DFT results

Within MS-PBEl, tetragonal Ga4V5 [I4/mmm] is found to have a D(E) averaged from about 0.2 eV below to about 0.2 eV above EF of 0.473 states/eV per atom.
C28H15N5 [P-1] (at 2 GPa) was studied in rVV10, where its d_max from N to its first coordination shell equals 1.169 Å and its ΔV/V0 equals -10.02 %.
HfNi2Ru4Zn [Amm2] (-0.75% biaxial strain in the (001) plane) was studied in PET-OMAD-S (machine-learned potential), where its V/N equals 13.4 Å^3/atom.
Within mTASK, La2MnAlO6 [P4/mmm] is found to have a D(E) averaged from about 0.2 eV below to about 0.2 eV above EF of 0.148 states/eV per atom, a spin polarization near EF of 100 % and a largest single-site spin moment (m_max) of 3.879 μB.
Within DFT-PBEsol, rhombohedral As2CuRb5 [R-3m] is found to have a V/N of 33.8 Å^3/atom.
tetragonal AsCo2GaNb2 [I-42d] was studied in DFT-HSE06, where its heat of formation equals -0.44 eV atom⁻¹.
monoclinic Pb7S6Se2Sn [C2/m] was studied in DFT-r2SCAN, where its V/N equals 27.1 Å^3/atom.
cubic MgO4Ti2 (ε = +2.4% along [111], all other strain components zero) was studied in DFT-r2SCAN, where its calculated band-gap energy equals 0.00 eV.
Within r²SCAN0, orthorhombic AlO3Y [Pnma] (+1% (001) biaxial strain) is found to have a calculated direct gap Eg,dir of 8.738 eV.
Within DFT-HSE06, orthorhombic LaPRh2 [Cmmm] is found to have a calculated band-gap energy of 0.00 eV.
tetragonal BaCd4GeSi2 [P4/mmm] was studied in DFT-PBEsol, where its ρ_calc equals 6.500 g/cm^3, its mean nearest-neighbor separation equals 2.754 Å, its cell parameter a equals 4.685 Å, its unit-cell edge length c equals 8.330 Å and its avg. NN distance at the Cd site (4 neighbors) equals 2.777 Å.
monoclinic CdO4PbZn [P2/m] (at the lattice parameters of CdZnSnO4) was studied in DFT-PBEsol, where its strong optical absorption onset E_onset at 10 μm⁻¹ equals 2.224 eV, its optical reflectivity at a wavelength of 589 nm equals 20.57 %, its n(589 nm) equals 2.580, its k (589 nm) equals 0.421, its n(193 nm) equals 2.255 and its k (193 nm) equals 1.125.